ωB97M-V/C-PCM//B3LYP-D4 run on aqueous cleavage of the B-O bond of [B(OH)F2-OSiH3]⁻ (a cluster model of borosilicate glass) by F⁻, dissociative mechanism, 3 additional explicit waters, etchant concentration 1 mol/L (remark: this method missed its lab check; continuum solvation is poor at so high a charge) finished: Gibbs energy of the reactant complex relative to the separated reactants (25 °C) = 37.7 kJ/mol, Gibbs energy of the intermediate relative to the separated reactants (with the bond broken and nothing in its place, 25 °C) = 132.6 kJ/mol, Gibbs energy of the product complex relative to the separated reactants (25 °C) = 39.3 kJ/mol
PBE0-D3(BJ)/SMD//B3LYP-D4 run on aqueous cleavage of the Si-Cl bond of Si(OSiH3)3-Cl (a cluster model of SiO2 with leftover Cl) by water (helped by HF), plus 3 explicit H2O, etchant conc. 1 M, proceeding associatively (remark: this method missed its lab check) finished: Gibbs energy of the reactant complex relative to the separated reactants (25 °C) = 34.2 kJ/mol, Gibbs energy of the first transition state relative to the separated reactants (Si-O forms, 25 °C) = 62.6 kJ/mol, Gibbs energy of the intermediate relative to the separated reactants (adduct, 25 °C) = 54.1 kJ/mol, Gibbs energy of the product complex relative to the separated reactants (25 °C) = -5.5 kJ/mol
PBE0-D3(BJ)/SMD//B3LYP-D4 run on aqueous cleavage of the Hf-O bond of Hf(OH)3-OAl(OH)2(H2O) (a cluster model of doped or mixed HfO2) by HCl, 3 more waters included explicitly, 1 mol dm⁻³ etchant with its components already associated, metal first takes up the new ligand (remark: this method missed its lab check; includes the metal's uptake of water; the metal may hold too few waters; forms with a further bridge, which can be much lower, were left out) finished: Gibbs energy of the reactant complex relative to the separated reactants (25 °C) = -86.3 kJ/mol, Gibbs energy of the first transition state relative to the separated reactants (Hf-Cl forms, 25 °C) = -51.1 kJ/mol, Gibbs energy of the intermediate relative to the separated reactants (with the bond whole and a new group other than water on the metal, 25 °C) = -93.7 kJ/mol, Gibbs energy of the second transition state relative to the separated reactants (Hf-O breaks, 25 °C) = -35.6 kJ/mol, Gibbs energy of the product complex relative to the separated reactants (25 °C) = -84.0 kJ/mol
ωB97M-V/C-PCM//B3LYP-D4 run on aqueous cleavage of the Zn-O bond of Zn(OH)(H2O)2-OGa(OH)2(H2O) (a cluster model of an oxide of In, Ga, Zn or Sn, such as IGZO or ITO) by H2O2 (keeping its O-O bond), 3 additional explicit waters, etchant concentration 1 mol/L, via initial coordination of the entering group to the metal (remark: this method missed its lab check; includes the metal's uptake of water; the metal may hold too few waters; forms with a further bridge, which can be much lower, were left out) finished: Gibbs energy of the reactant complex relative to the separated reactants (25 °C) = -4.8 kJ/mol, Gibbs energy of the first transition state relative to the separated reactants (Zn-O forms and 2 H transfers, 25 °C) = 7.5 kJ/mol, Gibbs energy of the intermediate relative to the separated reactants (with the bond whole and a new group other than water on the metal, 25 °C) = -10.0 kJ/mol, Gibbs energy of the second transition state relative to the separated reactants (Zn-O breaks, 25 °C) = 14.9 kJ/mol, Gibbs energy of the product complex relative to the separated reactants (25 °C) = 15.4 kJ/mol
LC-ωPBE-D3(BJ)/SMD//B3LYP-D4 run on Si-O scission by HF2⁻(aq) in Si(OH)3-OSn(OH)3 (Sn silicate cluster), plus 3 explicit H2O, etchant conc. 1 M, proceeding associatively (remark: this method missed its lab check; includes the metal's uptake of water; the metal may hold too few waters; forms with a further bridge, which can be much lower, were left out) finished: Gibbs energy of the reactant complex relative to the separated reactants (25 °C) = -41.9 kJ/mol, Gibbs energy of the first transition state relative to the separated reactants (Si-F forms, 25 °C) = 3.8 kJ/mol, Gibbs energy of the first intermediate relative to the separated reactants (adduct, 25 °C) = -10.4 kJ/mol, Gibbs energy of the second intermediate relative to the separated reactants (adduct, 25 °C) = -16.1 kJ/mol, Gibbs energy of the third transition state relative to the separated reactants (3 H transfers, 25 °C) = 0.1 kJ/mol, Gibbs energy of the third intermediate relative to the separated reactants (adduct, 25 °C) = -30.4 kJ/mol
PBE0-D3(BJ)/SMD//B3LYP-D4 run on wet-etch step in which HCl in water breaks the Sc-O bond of the Sc2O3 cluster model Sc(OH)F(H2O)-OSc(OH)2(H2O), 3 more waters included explicitly, 1 mol dm⁻³ etchant with its components already associated, metal first takes up the new ligand (remark: this method missed its lab check; includes the metal's uptake of water; the metal may hold too few waters; forms with a further bridge, which can be much lower, were left out) finished: Gibbs energy of the reactant complex relative to the separated reactants (25 °C) = -107.4 kJ/mol, Gibbs energy of the first intermediate relative to the separated reactants (with the bond whole and a new group other than water on the metal, 25 °C) = -95.1 kJ/mol, Gibbs energy of the second transition state relative to the separated reactants (2 H transfers, 25 °C) = -58.9 kJ/mol, Gibbs energy of the second intermediate relative to the separated reactants (with the bond whole and a new group other than water on the metal, 25 °C) = -61.5 kJ/mol, Gibbs energy of the third transition state relative to the separated reactants (Sc-O breaks, 25 °C) = -57.4 kJ/mol, Gibbs energy of the product complex relative to the separated reactants (25 °C) = -86.2 kJ/mol
LC-ωPBE-D3(BJ)/SMD//B3LYP-D4 run on Ge–H bond cleavage by F⁻ in the germanium cluster model GeH(GeH3)2–H in aqueous solution, 1 M etchant, +6 explicit H2O, direct reaction, no adduct formed (remark: this method missed its lab check) finished: Gibbs energy of the reactant complex relative to the separated reactants (25 °C) = 18.4 kJ/mol, Gibbs energy of the transition state relative to the separated reactants (Ge-F forms, Ge-H breaks and H transfer, 25 °C) = 163.5 kJ/mol, Gibbs energy of the product complex relative to the separated reactants (25 °C) = 48.9 kJ/mol
r²SCAN-D4/SMD//B3LYP-D4 run on wet-etch step in which H3PO4 in water breaks the Si-O bond of the SiO2 cluster model Si(OSiH3)(OH)2-OH, plus 3 explicit H2O, etchant conc. 1 M, proceeding associatively (remark: this method missed its lab check) finished: Gibbs energy of the reactant complex relative to the separated reactants (25 °C) = 7.5 kJ/mol, Gibbs energy of the first transition state relative to the separated reactants (Si-O forms and H transfer, 25 °C) = 43.8 kJ/mol, Gibbs energy of the intermediate relative to the separated reactants (adduct, 25 °C) = 47.1 kJ/mol, Gibbs energy of the second transition state relative to the separated reactants (Si-O breaks, 25 °C) = 52.0 kJ/mol, Gibbs energy of the product complex relative to the separated reactants (25 °C) = 2.4 kJ/mol
LC-ωPBE-D3(BJ)/SMD//B3LYP-D4 run on the aqueous cleavage of the Si-C bond of Si(OH)3-CH=CH2 (a cluster model of a low-k film, as made or after a plasma) by F⁻, 3 further explicit waters, etchant at 1 mol/L, associative path (remark: this method missed its lab check) finished: Gibbs energy of the reactant complex relative to the separated reactants (25 °C) = 23.7 kJ/mol, Gibbs energy of the first transition state relative to the separated reactants (Si-F forms, 25 °C) = 61.6 kJ/mol, Gibbs energy of the intermediate relative to the separated reactants (adduct, 25 °C) = 50.1 kJ/mol, Gibbs energy of the second transition state relative to the separated reactants (Si-C breaks and 2 H transfers, 25 °C) = 157.8 kJ/mol, Gibbs energy of the product complex relative to the separated reactants (25 °C) = -54.3 kJ/mol
ωB97M-V/C-PCM//B3LYP-D4 run on aqueous cleavage of the Ga-N bond of [Ga(OH)3-NH2]⁻ (a cluster model of GaN in an alkali) by water, pure-water hydrolysis, 3 explicit water molecules added (remark: this method missed its lab check; includes the metal's uptake of water; the metal may hold too few waters) finished: Gibbs energy of the reactant complex relative to the separated reactants (25 °C) = -31.3 kJ/mol, Gibbs energy of the transition state relative to the separated reactants (Ga-N breaks, 25 °C) = -33.5 kJ/mol, Gibbs energy of the product complex relative to the separated reactants (25 °C) = -46.1 kJ/mol
ωB97M-V/C-PCM//B3LYP-D4 run on the aqueous cleavage of the Sn-O bond of Sn(OH)3-OGa(OH)2(H2O) (a cluster model of an oxide of In, Ga, Zn or Sn, such as IGZO or ITO) by HF with H3O⁺, 3 further explicit waters, etchant at 1 mol/L, its parts already together, a path on which the metal first binds the new group (remark: this method missed its lab check; includes the metal's uptake of water; the metal may hold too few waters; forms with a further bridge, which can be much lower, were left out) finished: Gibbs energy of the reactant complex relative to the separated reactants (25 °C) = -85.4 kJ/mol, Gibbs energy of the first transition state relative to the separated reactants (Sn-F forms, 25 °C) = -59.6 kJ/mol, Gibbs energy of the first intermediate relative to the separated reactants (with the bond whole and a new group other than water on the metal, 25 °C) = -132.9 kJ/mol, Gibbs energy of the second intermediate relative to the separated reactants (with the bond whole and a new group other than water on the metal, 25 °C) = -63.8 kJ/mol, Gibbs energy of the third transition state relative to the separated reactants (Sn-O breaks, 25 °C) = -61.3 kJ/mol, Gibbs energy of the product complex relative to the separated reactants (25 °C) = -124.6 kJ/mol
PBE0-D3(BJ)/SMD//B3LYP-D4 run on the aqueous cleavage of the Si-O bond of SiF3-OSi(OH)F2 (a cluster model of SiO2) by HF with H3O⁺, 3 further explicit waters, etchant at 1 mol/L, its parts already together, associative path (remark: this method missed its lab check) finished: Gibbs energy of the reactant complex relative to the separated reactants (25 °C) = 26.9 kJ/mol, Gibbs energy of the first transition state relative to the separated reactants (Si-F forms, 25 °C) = 43.0 kJ/mol, Gibbs energy of the first intermediate relative to the separated reactants (adduct, 25 °C) = 18.7 kJ/mol, Gibbs energy of the second transition state relative to the separated reactants (Si-O forms, 25 °C) = 41.1 kJ/mol, Gibbs energy of the second intermediate relative to the separated reactants (adduct, 25 °C) = 36.0 kJ/mol, Gibbs energy of the third intermediate relative to the separated reactants (adduct, 25 °C) = 39.5 kJ/mol
ωB97M-V/SMD//B3LYP-D4 run on the aqueous oxidation of the Si-Si bond of SiH(OSiH3)(SiH3)-SiH3 (a cluster model of silicon's native oxide) by HO2⁻, 3 further explicit waters, etchant at 1 mol/L, multistep oxidation (remark: this method missed its lab check) finished: Gibbs energy of the reactant complex relative to the separated reactants (25 °C) = 23.1 kJ/mol, Gibbs energy of the first transition state relative to the separated reactants (Si-O forms, 25 °C) = 27.5 kJ/mol, Gibbs energy of the intermediate relative to the separated reactants (adduct, 25 °C) = -6.8 kJ/mol, Gibbs energy of the second transition state relative to the separated reactants (Si-O forms, Si-Si breaks, O-O breaks and H transfer, 25 °C) = 14.6 kJ/mol, Gibbs energy of the product complex relative to the separated reactants (25 °C) = -533.9 kJ/mol
r²SCAN-D4/SMD//B3LYP-D4 run on Si–N scission reaction between F⁻ and a water-solvated silicon nitride cluster (Si(NH2)F2-NH2), plus 3 explicit H2O, etchant conc. 1 M, proceeding associatively (remark: this method missed its lab check) finished: Gibbs energy of the reactant complex relative to the separated reactants (25 °C) = 36.1 kJ/mol, Gibbs energy of the first transition state relative to the separated reactants (Si-O forms, 25 °C) = 40.2 kJ/mol, Gibbs energy of the first intermediate relative to the separated reactants (adduct, 25 °C) = 30.0 kJ/mol, Gibbs energy of the second transition state relative to the separated reactants (2 H transfers, 25 °C) = 38.0 kJ/mol, Gibbs energy of the second intermediate relative to the separated reactants (adduct, 25 °C) = 18.8 kJ/mol, Gibbs energy of the third intermediate relative to the separated reactants (adduct, 25 °C) = -19.8 kJ/mol
ωB97M-V/C-PCM//B3LYP-D4 run on the aqueous cleavage of the Si-N bond of Si(OH)3-NH2 (a cluster model of silicon nitride) by F⁻, 3 further explicit waters, etchant at 1 mol/L, associative path (remark: this method missed its lab check) finished: Gibbs energy of the reactant complex relative to the separated reactants (25 °C) = 11.1 kJ/mol, Gibbs energy of the first transition state relative to the separated reactants (Si-F forms, 25 °C) = 40.8 kJ/mol, Gibbs energy of the first intermediate relative to the separated reactants (adduct, 25 °C) = 26.7 kJ/mol, Gibbs energy of the second transition state relative to the separated reactants (H transfer, 25 °C) = 40.5 kJ/mol, Gibbs energy of the second intermediate relative to the separated reactants (adduct, 25 °C) = 22.9 kJ/mol, Gibbs energy of the third transition state relative to the separated reactants (H transfer, 25 °C) = 33.3 kJ/mol
PBE0-D3(BJ)/SMD//B3LYP-D4 run on aqueous cleavage of the Si-Ge bond of Si(OSiH3)(GeH3)2-GeH3 (a cluster model of SiGe under its native oxide) by water, extra explicit H2O: 3, medium: pure water, mechanism: direct with no adduct (remark: this method missed its lab check) finished: Gibbs energy of the reactant complex relative to the separated reactants (25 °C) = 24.2 kJ/mol, Gibbs energy of the first transition state relative to the separated reactants (Si-O forms, Si-Ge breaks and H transfer, 25 °C) = 84.4 kJ/mol, Gibbs energy of the intermediate relative to the separated reactants (with the bond broken and a new group on the center, 25 °C) = 68.4 kJ/mol, Gibbs energy of the second transition state relative to the separated reactants (2 H transfers, 25 °C) = 68.8 kJ/mol, Gibbs energy of the product complex relative to the separated reactants (25 °C) = -45.0 kJ/mol
r²SCAN-D4/SMD//B3LYP-D4 run on wet-etch step in which aqueous OH⁻ breaks the B-N bond of the SiBN cluster model B(OH)2-NHSiH3, plus 3 explicit H2O, etchant conc. 1 M, proceeding associatively (remark: this method missed its lab check) finished: Gibbs energy of the reactant complex relative to the separated reactants (25 °C) = -3.4 kJ/mol, Gibbs energy of the first transition state relative to the separated reactants (B-O forms and H transfer, 25 °C) = 52.0 kJ/mol, Gibbs energy of the first intermediate relative to the separated reactants (adduct, 25 °C) = 14.9 kJ/mol, Gibbs energy of the second transition state relative to the separated reactants (H transfer, 25 °C) = 26.4 kJ/mol, Gibbs energy of the second intermediate relative to the separated reactants (adduct, 25 °C) = 27.2 kJ/mol, Gibbs energy of the third transition state relative to the separated reactants (B-N breaks, 25 °C) = 27.1 kJ/mol
LC-ωPBE-D3(BJ)/SMD//B3LYP-D4 run on Sn–O bond cleavage in Sn(OH)3-OSn(OH)3 (a cluster model of SnO2) by F⁻ in aqueous solution, 3 additional explicit waters, etchant concentration 1 mol/L, via initial coordination of the entering group to the metal (remark: this method missed its lab check; includes the metal's uptake of water; the metal may hold too few waters; forms with a further bridge, which can be much lower, were left out) finished: Gibbs energy of the reactant complex relative to the separated reactants (25 °C) = -60.0 kJ/mol, Gibbs energy of the first transition state relative to the separated reactants (Sn-F forms and 2 H transfers, 25 °C) = -20.3 kJ/mol, Gibbs energy of the intermediate relative to the separated reactants (with the bond whole and a new group other than water on the metal, 25 °C) = -42.4 kJ/mol, Gibbs energy of the second transition state relative to the separated reactants (Sn-O breaks, 25 °C) = -39.3 kJ/mol, Gibbs energy of the product complex relative to the separated reactants (25 °C) = -68.4 kJ/mol
ωB97M-V/C-PCM//B3LYP-D4 run on wet-etch step in which aqueous HF2⁻ breaks the In-O bond of the In2O3 cluster model InF2(H2O)-OIn(OH)2(H2O), 3 additional explicit waters, etchant concentration 1 mol/L, via initial coordination of the entering group to the metal (remark: this method missed its lab check; includes the metal's uptake of water; the metal may hold too few waters; forms with a further bridge, which can be much lower, were left out) finished: Gibbs energy of the reactant complex relative to the separated reactants (25 °C) = -78.4 kJ/mol, Gibbs energy of the first transition state relative to the separated reactants (In-F forms, 25 °C) = -67.7 kJ/mol, Gibbs energy of the first intermediate relative to the separated reactants (with the bond whole and a new group other than water on the metal, 25 °C) = -128.1 kJ/mol, Gibbs energy of the second transition state relative to the separated reactants (In-F forms, 25 °C) = -77.1 kJ/mol, Gibbs energy of the second intermediate relative to the separated reactants (with the bond whole and a new group other than water on the metal, 25 °C) = -136.8 kJ/mol, Gibbs energy of the third transition state relative to the separated reactants (In-O breaks, 25 °C) = -82.5 kJ/mol
PBE0-D3(BJ)/SMD//B3LYP-D4 run on wet-etch step in which aqueous HF and H3O⁺ together break the Si-O bond of SiH2(OH)-OSiH3 (a cluster representing HSQ), 3 additional explicit water molecules, 1 M preassociated etchant, associative pathway (remark: this method missed its lab check) finished: Gibbs energy of the reactant complex relative to the separated reactants (25 °C) = 27.4 kJ/mol, Gibbs energy of the first transition state relative to the separated reactants (Si-F forms and 3 H transfers, 25 °C) = 60.2 kJ/mol, Gibbs energy of the first intermediate relative to the separated reactants (adduct, 25 °C) = 23.0 kJ/mol, Gibbs energy of the second intermediate relative to the separated reactants (adduct, 25 °C) = 47.6 kJ/mol, Gibbs energy of the third intermediate relative to the separated reactants (adduct, 25 °C) = 30.5 kJ/mol, Gibbs energy of the product complex relative to the separated reactants (25 °C) = 16.2 kJ/mol
ωB97M-V/SMD//B3LYP-D4 run on the aqueous cleavage of the Sn-O bond of Sn(OH)3-OIn(OH)2(H2O) (a cluster model of an oxide of In, Ga, Zn or Sn, such as IGZO or ITO) by acid hydrolysis with H3O⁺, 3 further explicit waters, etchant at 1 mol/L (remark: this method missed its lab check; includes the metal's uptake of water; the metal may hold too few waters; forms with a further bridge, which can be much lower, were left out) finished: Gibbs energy of the reactant complex relative to the separated reactants (25 °C) = -110.9 kJ/mol, Gibbs energy of the product complex relative to the separated reactants (25 °C) = -72.9 kJ/mol
LC-ωPBE-D3(BJ)/SMD//B3LYP-D4 run on the aqueous cleavage of the Zn-O bond of Zn(OH)(H2O)2-OZn(OH)(H2O)2 (a cluster model of an oxide of In, Ga, Zn or Sn, such as IGZO or ITO) by H2O2 (keeping its O-O bond), 3 further explicit waters, etchant at 1 mol/L, a path on which the metal first binds the new group (remark: this method missed its lab check; includes the metal's uptake of water; the metal may hold too few waters; forms with a further bridge, which can be much lower, were left out) finished: Gibbs energy of the reactant complex relative to the separated reactants (25 °C) = -6.7 kJ/mol, Gibbs energy of the first transition state relative to the separated reactants (Zn-O forms and 2 H transfers, 25 °C) = 9.9 kJ/mol, Gibbs energy of the intermediate relative to the separated reactants (with the bond whole and a new group other than water on the metal, 25 °C) = 3.1 kJ/mol, Gibbs energy of the second transition state relative to the separated reactants (Zn-O breaks, 25 °C) = 26.1 kJ/mol, Gibbs energy of the product complex relative to the separated reactants (25 °C) = 10.3 kJ/mol
ωB97M-V/SMD//B3LYP-D4 run on Si–C bond-breaking reaction of Si(OH)3-CH2SiH3 (a cluster modeling SiC or SiCO) with F⁻ in water, plus 6 explicit H2O, etchant conc. 1 M, proceeding associatively (remark: this method missed its lab check) finished: Gibbs energy of the reactant complex relative to the separated reactants (25 °C) = -2.5 kJ/mol, Gibbs energy of the first transition state relative to the separated reactants (Si-F forms, 25 °C) = 44.0 kJ/mol, Gibbs energy of the intermediate relative to the separated reactants (adduct, 25 °C) = 31.6 kJ/mol, Gibbs energy of the second transition state relative to the separated reactants (Si-C breaks and H transfer, 25 °C) = 129.6 kJ/mol, Gibbs energy of the product complex relative to the separated reactants (25 °C) = -67.0 kJ/mol
LC-ωPBE-D3(BJ)/SMD//B3LYP-D4 run on aqueous reaction Si(NH2)F2-NH2 + OH⁻ (Si–N scission, SiN_x cluster model), plus 3 explicit H2O, etchant conc. 1 M, proceeding associatively (remark: this method missed its lab check) finished: Gibbs energy of the reactant complex relative to the separated reactants (25 °C) = 38.6 kJ/mol, Gibbs energy of the first transition state relative to the separated reactants (Si-O forms and H transfer, 25 °C) = 48.5 kJ/mol, Gibbs energy of the first intermediate relative to the separated reactants (adduct, 25 °C) = -32.5 kJ/mol, Gibbs energy of the second transition state relative to the separated reactants (H transfer, 25 °C) = -13.8 kJ/mol, Gibbs energy of the second intermediate relative to the separated reactants (adduct, 25 °C) = -21.2 kJ/mol, Gibbs energy of the third transition state relative to the separated reactants (Si-N breaks and H transfer, 25 °C) = -8.9 kJ/mol
LC-ωPBE-D3(BJ)/SMD//B3LYP-D4 run on Si-Si bond cleavage in SiHF2-SiH3 (a cluster model of silicon) by F⁻ in aqueous solution, plus 3 explicit H2O, etchant conc. 1 M, proceeding associatively (remark: this method missed its lab check) finished: Gibbs energy of the reactant complex relative to the separated reactants (25 °C) = 34.3 kJ/mol, Gibbs energy of the first transition state relative to the separated reactants (Si-F forms, 25 °C) = 32.9 kJ/mol, Gibbs energy of the first intermediate relative to the separated reactants (adduct, 25 °C) = -7.3 kJ/mol, Gibbs energy of the second transition state relative to the separated reactants (Si-O forms, 25 °C) = 27.8 kJ/mol, Gibbs energy of the second intermediate relative to the separated reactants (adduct, 25 °C) = 24.8 kJ/mol, Gibbs energy of the third transition state relative to the separated reactants (Si-Si breaks, 25 °C) = 76.2 kJ/mol
PBE0-D3(BJ)/SMD//B3LYP-D4 run on the aqueous cleavage of the Si-Ge bond of SiH2F-GeH3 (a cluster model of SiGe) by F⁻, 3 further explicit waters, etchant at 1 mol/L, associative path (remark: this method missed its lab check) finished: Gibbs energy of the reactant complex relative to the separated reactants (25 °C) = 38.6 kJ/mol, Gibbs energy of the first intermediate relative to the separated reactants (adduct, 25 °C) = 5.6 kJ/mol, Gibbs energy of the second intermediate relative to the separated reactants (adduct, 25 °C) = 47.8 kJ/mol, Gibbs energy of the third transition state relative to the separated reactants (Si-Ge breaks, 25 °C) = 53.6 kJ/mol, Gibbs energy of the third intermediate relative to the separated reactants (with the bond broken and a new group on the center, 25 °C) = 29.6 kJ/mol, Gibbs energy of the fourth transition state relative to the separated reactants (H transfer, 25 °C) = 33.7 kJ/mol
ωB97M-V/C-PCM//B3LYP-D4 run on the aqueous cleavage of the Si-N bond of Si(NHSiH3)(NH2)2-NH2 (a cluster model of silicon nitride) by H3PO4, 3 further explicit waters, etchant at 1 mol/L, associative path (remark: this method missed its lab check) finished: Gibbs energy of the reactant complex relative to the separated reactants (25 °C) = -7.2 kJ/mol, Gibbs energy of the first transition state relative to the separated reactants (Si-O forms, 25 °C) = 20.0 kJ/mol, Gibbs energy of the first intermediate relative to the separated reactants (adduct, 25 °C) = 2.3 kJ/mol, Gibbs energy of the second intermediate relative to the separated reactants (adduct, 25 °C) = -51.9 kJ/mol, Gibbs energy of the third transition state relative to the separated reactants (H transfer, 25 °C) = -29.2 kJ/mol, Gibbs energy of the third intermediate relative to the separated reactants (adduct, 25 °C) = -30.3 kJ/mol
PBE0-D3(BJ)/SMD//B3LYP-D4 run on Si–N bond-breaking step in wet etching of silicon nitride by aqueous F⁻ (SiH-NH at one corner of a Si4(NH)6 cage cluster, H at the others), plus 3 explicit H2O, etchant conc. 1 M, proceeding associatively (remark: this method missed its lab check) finished: Gibbs energy of the reactant complex relative to the separated reactants (25 °C) = 23.7 kJ/mol, Gibbs energy of the first transition state relative to the separated reactants (Si-F forms, 25 °C) = 51.4 kJ/mol, Gibbs energy of the first intermediate relative to the separated reactants (adduct, 25 °C) = 31.1 kJ/mol, Gibbs energy of the second transition state relative to the separated reactants (H transfer, 25 °C) = 41.0 kJ/mol, Gibbs energy of the second intermediate relative to the separated reactants (adduct, 25 °C) = 33.7 kJ/mol, Gibbs energy of the product complex relative to the separated reactants (25 °C) = -46.0 kJ/mol
r²SCAN-D4/SMD//B3LYP-D4 run on the aqueous oxidation of the Ge-H bond of GeH(GeH3)(OH)-H (a cluster model of germanium) by peracetic acid, 3 further explicit waters, etchant at 1 mol/L, one-step oxidation (remark: this method missed its lab check) finished: Gibbs energy of the reactant complex relative to the separated reactants (25 °C) = 15.4 kJ/mol, Gibbs energy of the transition state relative to the separated reactants (Ge-O forms, H-O forms, Ge-H breaks, O-O breaks and 2 H transfers, 25 °C) = 59.1 kJ/mol, Gibbs energy of the product complex relative to the separated reactants (25 °C) = -358.9 kJ/mol
LC-ωPBE-D3(BJ)/SMD//B3LYP-D4 run on Sn–O bond cleavage in Sn(OH)2F-OSn(OH)3 (a cluster model of SnO2) by F⁻ in aqueous solution, 3 additional explicit waters, etchant concentration 1 mol/L, via initial coordination of the entering group to the metal (remark: this method missed its lab check; includes the metal's uptake of water; the metal may hold too few waters; forms with a further bridge, which can be much lower, were left out) finished: Gibbs energy of the reactant complex relative to the separated reactants (25 °C) = -88.7 kJ/mol, Gibbs energy of the first transition state relative to the separated reactants (Sn-F forms, 25 °C) = -74.6 kJ/mol, Gibbs energy of the intermediate relative to the separated reactants (with the bond whole and a new group other than water on the metal, 25 °C) = -135.7 kJ/mol, Gibbs energy of the second transition state relative to the separated reactants (Sn-O breaks, 25 °C) = -81.0 kJ/mol, Gibbs energy of the product complex relative to the separated reactants (25 °C) = -95.6 kJ/mol
r²SCAN-D4/SMD//B3LYP-D4 run on aqueous-phase scission of the Si-C linkage by HF with H3O⁺ in the SiF3-CH3 cluster representing a low-κ organosilicate dielectric, 3 additional explicit water molecules, 1 M preassociated etchant, associative pathway (remark: this method missed its lab check) finished: Gibbs energy of the reactant complex relative to the separated reactants (25 °C) = 30.7 kJ/mol, Gibbs energy of the first transition state relative to the separated reactants (Si-F forms, 25 °C) = 50.9 kJ/mol, Gibbs energy of the intermediate relative to the separated reactants (adduct, 25 °C) = 44.1 kJ/mol, Gibbs energy of the second transition state relative to the separated reactants (Si-O forms, Si-C breaks and H transfer, 25 °C) = 139.1 kJ/mol, Gibbs energy of the product complex relative to the separated reactants (25 °C) = -47.0 kJ/mol
ωB97M-V/SMD//B3LYP-D4 run on rupture of the Hf–O bond of Hf(OH)3-OHf(OH)3 (a molecular model of HfO2) on attack by acetic acid in water, 3 additional explicit waters, etchant concentration 1 mol/L, via initial coordination of the entering group to the metal (remark: this method missed its lab check; includes the metal's uptake of water; the metal may hold too few waters; forms with a further bridge, which can be much lower, were left out) finished: Gibbs energy of the reactant complex relative to the separated reactants (25 °C) = -89.0 kJ/mol, Gibbs energy of the first transition state relative to the separated reactants (Hf-O forms, 25 °C) = -76.5 kJ/mol, Gibbs energy of the first intermediate relative to the separated reactants (with the bond whole and a new group other than water on the metal, 25 °C) = -141.1 kJ/mol, Gibbs energy of the second intermediate relative to the separated reactants (with the bond whole and a new group other than water on the metal, 25 °C) = -95.9 kJ/mol, Gibbs energy of the third transition state relative to the separated reactants (Hf-O breaks, 25 °C) = -86.3 kJ/mol, Gibbs energy of the product complex relative to the separated reactants (25 °C) = -92.3 kJ/mol